We ran PET-OMat-S (machine-learned potential) on SrNiPtGe in P2/c ((2+2) SL) and found that its VRH shear modulus G is 27.39 GPa, its VRH-averaged elastic modulus E is 72.69 GPa, its Poisson's ratio (Voigt–Reuss–Hill average) is 0.327, its longitudinal wave velocity of the polycrystalline aggregate is 3.621 km s⁻¹, its shear sound speed (polycrystalline) is 1.836 km s⁻¹ and its elastic-constant Debye temperature T_D is 221.5 K.
We ran HSE06 on ordered ZnSe0.5S0.5 in P4/mmm ((3+3) SL) and found that its DOS within ~0.4 eV of E_F is 0.104 states/eV per atom.
When CaTlSeBr in R3m is calculated with rev-vdW-DF2, the reciprocal of the direction-averaged inverse hole effective mass is 0.525 m_e.
We ran PET-OMat-S (machine-learned potential) on CoNi3Se2S2 in P-42m ((2+2) SL) and found that its mean atomic volume is 17.9 Å³ per atom.
When Ba2PtAu in R3m is calculated with r2SCAN, the DOS within ~0.4 eV of E_F is 0.654 states/eV per atom.
We ran r2SCAN+SOC on HfZrZnN in Amm2 ((1+1) SL) and found that its DOS within ~0.4 eV of E_F is 0.393 states/eV per atom.
When ordered Mo0.5W0.5IrCo2 in Cm ((2+2) SL) is calculated with MACE-MPA-0 (machine-learned potential), the VRH shear modulus G is 146.7 GPa, the VRH-averaged elastic modulus E is 375.9 GPa, the Poisson's ratio (Voigt–Reuss–Hill average) is 0.281, the longitudinal wave velocity of the polycrystalline aggregate is 5.740 km s⁻¹, the shear sound speed (polycrystalline) is 3.170 km s⁻¹ and the elastic-constant Debye temperature T_D is 449.6 K.
When Cd2ScN in R-3m is calculated with HISS+SOC, the calculated band gap is 0.00 eV.
When ordered GeAs0.5P0.5 in Aem2 ((4+4) SL) is calculated with PBEsol, the mean atomic volume is 18.7 Å³ per atom.
When TaNbN2 in Pmm2 (1 + 1 superlattice) is calculated with r2SCAN, the mass density is 10.95 g/cm^3, the avg. NN distance r_NN is 2.082 Å, the lattice parameter a is 2.912 Å, the lattice parameter b is 9.033 Å, the lattice parameter c is 5.219 Å and the average distance between Ta and its 3 nearest neighbours is 2.119 Å.
We ran PBEsol on Ba3SrCa4Si4 in Pm and found that its ΔE_f is -0.45 eV per atom.
We ran TPSS on MgTaPtAu in P4/mmm ((2+2) SL) and found that its DOS within ~0.4 eV of E_F is 0.551 states/eV per atom.